Task: estimate the r2SCAN+rVV10 result for K5LaBi4Te10 (C2/m).
Answer: formation energy -0.93 eV per atom

Task: estimate the DFT-r2SCAN result for monoclinic TiFeY2O6 (P21/c).
Answer: average volume per atom 11.4 Å^3/atom

Q: What does r2SCAN+rVV10 give for monoclinic TcZnO3F3 (P21)?
A: The density ρ is 4.52 g/cm^3, the energy relative to the most stable decomposition products is 13 meV atom⁻¹ and the atomization energy per atom is 4.42 eV per atom.

Task: estimate the DFT-r2SCAN result for hexagonal Al2Pa (P6/mmm).
Answer: average volume per atom 20.1 Å^3/atom

Q: What does DFT-r2SCAN give for oxygen dissolved at low concentration in monoclinic Ti3Sc3N5 (P21/c)?
A: The ΔH_sol(O on N site) is -6.44 eV, the solution energy of O on the N site at saturation is 0.07 eV and the ΔV per O-for-N substitution is -1.2 Å^3.

Task: estimate the DFT-r2SCAN result for CaRh3As2 (C2/m).
Answer: formation energy -0.81 eV per atom

Task: estimate the DFT-r2SCAN result for triclinic RbTeOF5 (P1).
Answer: shear elastic modulus 9 GPa and Young's modulus 22 GPa

Q: What does r2SCANh give for triclinic TcW7Lu15PbO48 (P1)?
A: The formation energy is -3.12 eV per atom.

Q: What does r2SCAN+rVV10 give for monoclinic In23EuAs8Se23Br (Cm) (remark: the magnetic order is undecided)?
A: The net magnetic moment μ is 0.12 μB per atom.

Q: What does DFT-r2SCAN give for rhombohedral Ca6Zr7TcB14O42 (R-3) (remark: the magnetic order is undecided)?
A: The net magnetic moment μ is 0.04 μB per atom.

Q: What does DFT-r2SCAN give for the (110) AuCu3-type lanthanum tristannide surface?
A: The vacuum work function is 3.85 eV.

Task: estimate the r2SCAN+rVV10 result for monoclinic AlGaSe3 (Cc).
Answer: density ρ 4.47 g/cm^3, energy relative to the most stable decomposition products 8 meV atom⁻¹ and atomization energy per atom 3.80 eV per atom

Task: estimate the r2SCAN+rVV10 result for the (201) facet of orthorhombic AuI (aurous iodide) (Cmcm) (remark: perhaps lowered by a distortion).
Answer: γ_surf 0.12 J/m2

Experiment gives CdDyCsSe3 (Cmcm) a density of 5.755 g/cm³ (orthorhombic, 153 K, X-ray density).
Task: estimate the DFT-r2SCAN result for orthorhombic CdDyCsSe3 (Cmcm).
Answer: density ρ 5.58 g/cm^3 and energy relative to the most stable decomposition products -7 meV atom⁻¹

Task: estimate the DFT-r2SCAN result for the (110) surface of Heusler MgNi2In (Fm-3m) (no spin).
Answer: vacuum work function 4.31 eV

Task: estimate the r2SCAN+rVV10 result for orthorhombic Pb2Ta2O7 (lead pyrotantalate) (Cmc21).
Answer: average volume per atom 13.9 Å^3/atom

Q: What does r2SCAN+rVV10 give for the (121) orthorhombic ScDyS3 surface (Pnma) (another cut)?
A: The γ_surf is 0.99 J/m2.

Q: What does DFT-r2SCAN give for orthorhombic In4Pt2Zr5 (Pnma)?
A: The average volume per atom is 20.9 Å^3/atom.

Task: estimate the DFT-r2SCAN result for the (11-1) monoclinic GaZn16Cd15PTe31 surface (Cm).
Answer: γ_surf 0.28 J/m2

Task: estimate the DFT-r2SCAN result for orthorhombic Fe6Li3Ge4 (Immm).
Answer: average volume per atom 13.7 Å^3/atom

Q: What does DFT-r2SCAN give for Ti2BN (Cmcm)?
A: The average volume per atom is 10.1 Å^3/atom.

Experiment gives Nd2O3 (hexagonal, P-3m1) a density of 7.28 g/cm³.
Task: estimate the DFT-r2SCAN result for orthorhombic Nd2O3 (neodymium sesquioxide) (Pnma) (no spin).
Answer: density ρ 7.60 g/cm^3

Task: estimate the DFT-PBEsol result for monoclinic ZrHfY3RbO9 (P21/m).
Answer: average volume per atom 13.9 Å^3/atom

Q: What does DFT-r2SCAN give for the (312) tetragonal ordered Mg0.2Zn0.8MoAl2 surface (I4/m)?
A: The vacuum work function is 4.40 eV.